Computed values

formula & space group & theory & compression modulus [GPa] \\
\hline
orthorhombic Cs2Mg3S4 & Ibam, #72 & r²SCAN+rVV10 & 29 \\
orthorhombic Al2Ga2GeSb2Te & P222, #16 & r2SCAN meta-GGA & 54 \\
orthorhombic Cs2O10Sr2Ta2Ti & Fmm2, #42 & r2SCAN meta-GGA & 70 \\
Cd4Ti5N4 & P-3m1 & r2SCAN meta-GGA & 132 \\
BiMgTaO6 & P-421m & r2SCAN meta-GGA & 163 \\
cubic Gd4IrTe3 & I-43m, #217 & r²SCAN+rVV10 & 59 \\
tetragonal Co15Ni2Sn & P4/mmm, #123 & r2SCAN meta-GGA & 202 \\
monoclinic As35Ga18In17MnSe & Pm, #6 & r²SCAN+rVV10 & 66 \\
tetragonal Cu2Si2Sr & I4/mmm, #139 & DFT (PBEsol) & 95 \\
monoclinic Ge4MoSb4Ti3 & C2/m, #12 & r2SCAN meta-GGA & 116 \\
LaGe & Cmcm & r2SCAN meta-GGA & 67 \\
WMoC & P21/c & r2SCAN meta-GGA & 329 \\
tetragonal Be2GeN4Si & I-42m, #121 & r2SCAN meta-GGA & 230 \\
triclinic Al2Ba6Ga10O25 & P1, #1 & r2SCAN meta-GGA & 77 \\
cubic Ga4Mn & Im-3m, #229 & r2SCAN meta-GGA & 89 \\
orthorhombic ordered In0.5Al0.5Cl2 & P2_12_12_1, #19 & r2SCAN meta-GGA & 7 \\